Compound  Space group  Case  Method  Remark  Spin magnetic moment in the -4 charge state [μB]
HfO2  Pca21  Ta on Hf's site next to Zr on Hf's site  HSE06  some electrons of Ta_Hf–Zr_Hf(-4) may be the host's own  1